- amorphous InGaZnO₄, interstitial H (charge 0; as H on metal; nearest metals Zn at 1.7 Å, Zn at 1.7 Å, Ga at 3.1 Å, Ga at 3.2 Å and Zn at 3.4 Å): LAK on r²SCAN geometries (remark: not checked against measurements; a learned potential made the glass; the structure isn't a minimum in HSE06; this form is never the stable one in HSE06) standard deviation of the complete electron paramagnetic resonance line shape from hyperfine coupling to indium, gallium and hydrogen nuclei 8.4 mT, rms width of the whole ESR spectrum from In, Ga and H hyperfine coupling with the dominant nucleus omitted 5.1 mT, spin participation number divided by the number of atoms in the cell (N ≈ 170) 0.100